Calculated properties

When the tantalum tungsten molybdenum nitride TaW4MoN6 in P-6m2 (+3% biaxial strain parallel to (11-20), zero out-of-plane strain) is calculated with r2SCAN meta-GGA, the mean nearest-neighbour distance is 2.185 Å, the shortest Ta–X distance (X in the first shell) is 2.259 Å and the distance from tantalum to the furthest atom in its first coordination sphere is 2.281 Å.

We ran r2SCAN+rVV10 on Al2C2NZr5 in R-3m and found that its computed Eg is 0.00 eV.

We ran DFT (PBEsol) on yttrium tantalate (YTaO4) in Cmc21 (uniaxial strain ∥ [001]: +1.5%) and found that its E_strain is 1.693 meV atom⁻¹ and its longitudinal stress in uniaxial tension (+) or compression (−) is 2.979 GPa.

We ran r2SCAN meta-GGA on Nb5Mn intermetallic in P4/mmm (uniaxial strain ∥ [100]: -1%) and found that its unit cell dimension c is 9.845 Å, its density is 8.622 g/cm3, its mean nearest-neighbour distance is 2.757 Å, its shortest Mn–X distance (X in the first shell) is 2.701 Å, its distance from manganese to the furthest atom in its first coordination sphere is 2.701 Å and its average lateral strain is 0.357 %.

We ran DFT-LDA on the titanium vanadium oxide TiVO4 in I-4m2 (remark: doubtful: it includes the strain energy of another functional's geometry) and found that its formation enthalpy is -3.22 eV/atom.

When Ti2MnF9 in P-3m1 is calculated with WC, the DOS near EF (about ±0.4 eV) is 0.431 states/eV per atom, the spin polarization near EF is 73.41 % and the maximum spin magnetic moment on a single atom is 4.414 μB.

We ran PBEsol+DMFT on Fe2La2O3S2 in I4/mmm (uniaxial strain ∥ [110]: -2.4%) and found that its largest paramagnetic-state d-shell local moment at long times is 3.781 μB and its largest instantaneous d-shell magnetic moment is 3.813 μB.

We ran optB88-vdW on CaTiIrAl intermetallic in P-42m (remark: doubtful: it includes the strain energy of another functional's geometry) and found that its energy per atom referenced to the F-43m atomic arrangement is 71.38 meV atom⁻¹.

When Bi2Cd3Cl8S2 in C2/m is calculated with PBE0@PBE, the computed Eg^dir is 4.474 eV.

When NbS2Se2Sn in P-3m1 (+1% (0001) biaxial strain) is calculated with r2SCAN+D3(BJ), the DOS near EF (about ±0.2 eV) is 0.371 states/eV per atom, the E_strain is 2.209 meV atom⁻¹ and the average of the two in-plane principal stresses (tension taken as positive) is 1.621 GPa.

When C17H15NO4 in P1 (+2% biaxial strain in the (001) plane, other dimensions held) is calculated with rVV10, the mean nearest-neighbour distance is 1.132 Å and the shortest C–X distance (X in the first shell) is 1.088 Å.

We ran SevenNet-0 (machine-learned potential) on the barium copper gallium sulfide BaCu2GaS4 in I-42m and found that its incompressibility is 52 GPa.

When Y2W intermetallic in I4/mmm (under 4 GPa) is calculated with AM05 (remark: doubtful: it relaxed to a cell whose proportions differ from the given one's by over 8%), the DOS near EF (about ±0.2 eV) is 1.397 states/eV per atom and the mean carrier speed at the Fermi energy is 3.397 10⁵ m/s.

We ran MS-B86bl on O8Si2SnZr in I-4 and found that its electron effective mass m* is 0.47 m_0.

We ran HSE06+D3 on GeH2ClI in Pna21 (at 6 GPa) and found that its mean atomic volume is 17.7 Å3/atom.

We ran r2SCAN meta-GGA on the tantalum rhenium telluride Ta4ReTe10 in Cm (-1% (001) biaxial strain) and found that its DOS near EF (about ±0.4 eV) is 0.462 states/eV per atom.

We ran PET-OMat-S (machine-learned potential) on PtPd6Hg intermetallic in P4/mmm and found that its formation enthalpy is -0.07 eV/atom.

When VRuCoAl intermetallic in P4mm is calculated with PET-OMat-S (machine-learned potential), the formation enthalpy is -0.46 eV/atom.

When the lead scandium bismuth oxide Pb2ScBiO6 in R-3 is calculated with HSE06 hybrid DFT, the mean atomic volume is 14.1 Å3/atom.

We ran DFT (PBEsol) on strontium peroxide (SrO2) in C2/c ([010], [001] shear strain component = +0.75%) and found that its computed Eg^dir is 3.229 eV.

We ran DFT (PBEsol) on BaAu2AlSn in P4/nmm and found that its formation enthalpy is -0.64 eV/atom.

When NiGa2 intermetallic in P4/mmm is calculated with MACE-MPA-0 (machine-learned potential) (remark: without LO-TO splitting), the highest-frequency Γ mode without LO–TO splitting is 255 cm⁻¹.

When C5HfSi2W2 in R3m is calculated with PET-OMAD-S (machine-learned potential), the lowest zone-centre optic mode frequency (negative when imaginary) is 43.14 cm⁻¹.

We ran HSE06 hybrid DFT on FNSiSnZn6 in F-43m (remark: without LO-TO splitting) and found that its highest-frequency Γ mode without LO–TO splitting is 386 cm⁻¹.

When Sc4GeSe3 in P2/c (-3% biaxial strain in the (001) plane) is calculated with DFT (PBEsol), the mean atomic volume is 19.2 Å3/atom.

We ran PBE0 on MgSnH6 in P312 and found that its computed Eg^dir is 2.743 eV.

When Cs3I2ORb in Immm (+1% (001) biaxial strain) is calculated with HSE06 hybrid DFT, the computed Eg is 2.01 eV.

When Pb4Se2SnTe3 in R3m is calculated with DFT (PBEsol), the formation enthalpy is -0.42 eV/atom.

We ran HSE06 hybrid DFT on the silver telluride Ag2Te3 in Immm and found that its DOS near EF (about ±0.2 eV) is 0.214 states/eV per atom.

When the hafnium zirconium tantalum telluride HfZrTaTe6 in R3 is calculated with HSE06+D3(BJ) (remark: doubtful: it includes the strain energy of another functional's geometry), the formation enthalpy is -0.76 eV/atom.

We ran rev-vdW-DF2 on the barium copper silver oxide Ba2CuAg3O4 in C2/m (+2.4% biaxial strain parallel to (001), zero out-of-plane strain) and found that its computed Eg is 1.53 eV.

When Sc4RuCo3 in P4/mmm is calculated with SevenNet-l3i5 (machine-learned potential), the incompressibility is 128 GPa.